At the r²SCAN level, TbIr3B2 in P6/mmm shows a 5d-projected electron count per Tb site in the occupied bands of 2.1, a terbium 5d band centre (filled states only, Fermi level at zero) of -3.35 eV, a 5d-projected electron count per Ir site in the occupied bands of 7.8, an iridium 5d band centre (filled states only, Fermi level at zero) of -3.74 eV, a 2p-projected electron count per B site in the occupied bands of 2.5 and a boron 2p band centre (filled states only, Fermi level at zero) of -5.08 eV.
At the r²SCAN+rVV10 level, Tl2SbBr5 in #5 shows a 4p-projected electron count per Br site in the occupied bands of 5.3 and a DOS-weighted average of E − E_VBM over occupied Br 4p states of -2.00 eV.
According to r²SCAN, Zr4GaPN2 in #187 has a 3p-projected electron count per P site in the occupied bands of 3.8, a phosphorus 3p band centre (filled states only, Fermi level at zero) of -3.59 eV, a 2p-projected electron count per N site in the occupied bands of 4.1 and a nitrogen 2p band centre (filled states only, Fermi level at zero) of -5.33 eV.
According to r²SCAN, La2Pd6Au in P-3m1 has a 5d-projected electron count per La site in the occupied bands of 1.9, a lanthanum 5d band centre (filled states only, Fermi level at zero) of -2.68 eV, a 4f-projected electron count per La site in the occupied bands of 0.2, a lanthanum 4f band centre (filled states only, Fermi level at zero) of -2.13 eV, a 4d-projected electron count per Pd site in the occupied bands of 9.3 and a palladium 4d band centre (filled states only, Fermi level at zero) of -2.53 eV.
At the r²SCAN+rVV10 level, PuCl2F2 in #65 shows a 2p-projected electron count per F site in the occupied bands of 5.3 and a DOS-weighted average of E − E_VBM over occupied F 2p states of -3.85 eV.
At the r²SCAN level, Sc6GeSi2Se3 in C2/m shows a 3p-projected electron count per Si site in the occupied bands of 3.4, a silicon 3p band centre (filled states only, Fermi level at zero) of -1.66 eV, a 4p-projected electron count per Se site in the occupied bands of 4.8 and a selenium 4p band centre (filled states only, Fermi level at zero) of -4.16 eV.
According to r²SCAN+rVV10, PdTe2 in Pnma has a 4d-projected electron count per Pd site in the occupied bands of 9.1, a palladium 4d band centre (filled states only, Fermi level at zero) of -3.75 eV, a 5s-projected electron count per Te site in the occupied bands of 1.9, a tellurium 5s band centre (filled states only, Fermi level at zero) of -11.77 eV, a 5p-projected electron count per Te site in the occupied bands of 4.1 and a tellurium 5p band centre (filled states only, Fermi level at zero) of -3.58 eV.
According to r²SCAN, Zr2Pd9Ga in P4/mmm has a 4d-projected electron count per Zr site in the occupied bands of 2.8, a zirconium 4d band centre (filled states only, Fermi level at zero) of -3.17 eV, a 4d-projected electron count per Pd site in the occupied bands of 9.3, a palladium 4d band centre (filled states only, Fermi level at zero) of -3.03 eV, a 4s-projected electron count per Ga site in the occupied bands of 1.3 and a gallium 4s band centre (filled states only, Fermi level at zero) of -6.22 eV.
According to r²SCAN, SrMn2S4 in Fdd2 has a 3d-projected electron count per Mn site in the occupied bands of 5.3, a DOS-weighted average of E − E_VBM over occupied Mn 3d states of -2.94 eV, a 3p-projected electron count per S site in the occupied bands of 5.0 and a DOS-weighted average of E − E_VBM over occupied S 3p states of -2.57 eV.
At the r²SCAN level, HfZr2TiN in #123 shows a 2p-projected electron count per N site in the occupied bands of 4.1 and a nitrogen 2p band centre (filled states only, Fermi level at zero) of -4.60 eV.
According to r²SCAN, AgNiSbS3 in #19 has a 5p-projected electron count per Sb site in the occupied bands of 2.5, a 3p-projected electron count per S site in the occupied bands of 4.7 and a DOS-weighted average of E − E_VBM over occupied S 3p states of -3.61 eV.
At the r²SCAN+rVV10 level, C10H13ClN4O in Cc shows a 2p-projected electron count per N site in the occupied bands of 3.7, a DOS-weighted average of E − E_VBM over occupied N 2p states of -4.35 eV, a 3p-projected electron count per Cl site in the occupied bands of 5.1 and a DOS-weighted average of E − E_VBM over occupied Cl 3p states of -3.34 eV.
According to r²SCAN+U+rVV10, C12H18Mn3N4O18 in P-1 has a 2p-projected electron count per C site in the occupied bands of 2.0, a DOS-weighted average of E − E_VBM over occupied C 2p states of -6.44 eV, a 2p-projected electron count per O site in the occupied bands of 4.9 and a DOS-weighted average of E − E_VBM over occupied O 2p states of -4.92 eV.
At the r²SCAN+U level, Na3Li3Mn2(CO3)2(PO4)2 in #1 shows a 3d-projected electron count per Mn site in the occupied bands of 5.2, a DOS-weighted average of E − E_VBM over occupied Mn 3d states of -2.29 eV, a 2p-projected electron count per C site in the occupied bands of 1.4, a DOS-weighted average of E − E_VBM over occupied C 2p states of -6.88 eV, a 3p-projected electron count per P site in the occupied bands of 1.1 and a DOS-weighted average of E − E_VBM over occupied P 3p states of -6.35 eV.
At the r²SCAN level, Ca2ZnIn3 in #8 shows a 3d-projected electron count per Zn site in the occupied bands of 10, a zinc 3d band centre (filled states only, Fermi level at zero) of -7.46 eV, a 5s-projected electron count per In site in the occupied bands of 1.3, an indium 5s band centre (filled states only, Fermi level at zero) of -5.81 eV, a 5p-projected electron count per In site in the occupied bands of 2.8 and an indium 5p band centre (filled states only, Fermi level at zero) of -2.40 eV.
At the r²SCAN+rVV10 level, C2H4N6O in #34 shows a 2p-projected electron count per C site in the occupied bands of 2.0, a DOS-weighted average of E − E_VBM over occupied C 2p states of -6.40 eV, a 1s-projected electron count per H site in the occupied bands of 0.5, a DOS-weighted average of E − E_VBM over occupied H 1s states of -7.63 eV, a 2p-projected electron count per O site in the occupied bands of 4.6 and a DOS-weighted average of E − E_VBM over occupied O 2p states of -3.45 eV.